First-principles data

compound	space group	case	method	remark	∫(ρ↑ − ρ↓) dV over the atom's Voronoi cell [electrons]
monoclinic HfO₂	No. 14	Cuᵢ–In(Hf) pair, charge -1, spin 1/2, about C1 symmetry, nucleus: Hf with 7 O at 2.08 to 2.30 Å and 1 Cu at 2.58 Å, 2.58 Å from the atom with the most spin	r²SCAN on HSE06 geometries	this charge is never the stable one	0.160
4H-SiC	-	pair made of a substitutional vanadium impurity at the Si site and a substitutional F impurity at the C site, 4H polytype, charge 0, spin 1, on the hexagonal site of Si and the quasi-cubic site of C, about Cs symmetry, nucleus: Si with 4 C at 1.87 to 1.90 Å, 3.16 Å from the atom with the most spin, mean of 2 alike	PBEsol on HSE06 geometries	-	0.009